monoclinic HfO2 in #14, As_O, oxygen site having 3 hafnium neighbours, mean distance 2.08 Å, excess of spin-up over spin-down worth 0 μB at charge +5 and 1 μB at charge +4, charge +4 relaxed to a metastable form / HSE06 (remark: it has rearranged away from the named sites; one charge is never the lowest (negative U); such energies were too low in their lab check) / vertical photoluminescence energy for electron capture at charge +5 1.83 eV / vertical excitation energy from the defect level to the CBM, initial charge state +4 5.23 eV